| formula | system | method | remark | Cu 2p3/2 BE (vs. E_F, one-point calibration to experiment) [eV] | ΔE_B(Cu 2p3/2) relative to the substrate line [eV] |
|---|---|---|---|---|---|
| uncovered (111) face of copper | surface Cu atom (bonded to 9 Cu, and to Cl and Ta of the adsorbate; 0.1 Å above the adsorbate-free surface's top heavy atom; one of 3 alike) beside the adsorbed product of the step TaCl5 → TaCl4* + Cl*, surface coverage 1.14 nm⁻² | RPBE ΔSCF on r2SCAN+rVV10 geometries | its lab check passed, but had no case like this; the product may have lower forms | 932.64 | -0.17 |